Crystal; Space group; Theory; Density [g/cm³]; ΔE vs. competing phases [meV per atom]; Cohesive energy Ec [eV/atom]
La4Y4Sc7AlO24; P1; r2SCAN meta-GGA; 5.43; 31; 7.09